Calculated properties

Task: estimate the HISS result for an O vacancy near the interface of amorphous SiO2 on amorphous InGaZnO4 (1.2 Å into the amorphous InGaZnO4 from interface 2) (remark: one site in one model; a metastable level in HSE06; the glass itself may hold the carrier; includes a wider rearrangement of the stack; a lower structure may be missing; the same calculation in HSE06 missed its lab check).
Answer: E(+2/+1) − E_V, with E_V of amorphous InGaZnO4 3.08 eV